## copper cadmium mercury bromide Cu4CdHgBr8 (Amm2, orthorhombic)
LDA results
remark: doubtful: the gap is so narrow that the bands may be inverted
m_h* (harmonic average over directions): 0.356 m0

## Bi2SO5 (P1, triclinic), at 7.5 GPa
PBEsol results
m_h* (harmonic average over directions): 1.322 m0

## sodium lithium niobium sulfide NaLiNb2S4 (P-3m1, trigonal)
r2SCAN+D3(BJ) results
m_h* (harmonic average over directions): 0.579 m0

## fcc argon (Fm-3m, cubic)
MS1 results
remark: doubtful
m_h* (harmonic average over directions): 2.876 m0

## CsGaSe3 (Cc)
PBEsol results
m_h* (harmonic average over directions): 1.281 m0

## ZrTiO4 (Pmmm), +2.4% uniaxial strain along [010]
PBEsol results
m_h* (harmonic average over directions): 2.640 m0
energy relative to the unstrained structure: 7.285 meV/atom
longitudinal stress in uniaxial tension (+) or compression (−): 8.582 GPa

## Sr3PbS4 (P4/mmm)
mBEEF results
m_h* (harmonic average over directions): 0.268 m0

## C10H10Cl2CdN6O2 (P-1, triclinic)
r2SCAN+D3(BJ)-ATM results
remark: doubtful
m_h* (harmonic average over directions): 2.227 m0

## tungsten molybdenum oxide W3MoO12 (Pmmm, orthorhombic), +1.6% biaxial strain in the (010) plane
r2SCAN results
remark: doubtful
m_h* (harmonic average over directions): 1.713 m0
energy relative to the unstrained structure: 9.108 meV/atom

## titanium(IV) oxide (TiO2) (Pnma, orthorhombic)
PBEsol results
m_h* (harmonic average over directions): 2.848 m0
experimental value: TiO2 (anatase, I41/amd): hole mass 0.8 m_e (298 K)

## SnAsSe (Pnna)
r2SCAN+rVV10 results
m_h* (harmonic average over directions): 0.540 m0

## ScSbSe3 (P21/m, monoclinic), +1.6% biaxial strain in the (001) plane, other dimensions held
LAK results
m_h* (harmonic average over directions): 0.643 m0